Computed values

| Compound | Space group | Functional | B_0 [GPa] |
|---|---|---|---|
| orthorhombic Ti₂Ge₃Si | Pmma | r²SCAN | 120 |
| orthorhombic Cu₂CdSiS₄ | Pmn2₁ | r²SCAN | 80 |
| monoclinic CuCr₂O₇ | C2/c | r2SCAN+U+rVV10 | 33 |
| tetragonal TaMnSb | P4/nmm | r²SCAN | 98 |
| hexagonal Ti₅PtB₈ | P6̄m2 | r²SCAN | 242 |
| rhombohedral Ta₃Au₂C₂ | R3̄m | r²SCAN | 218 |
| hexagonal KNbSe₂ | P6₃/mmc | r2SCAN+rVV10 | 67 |
| rhombohedral Y₂GeTe₄ | R3̄m | r2SCAN+rVV10 | 30 |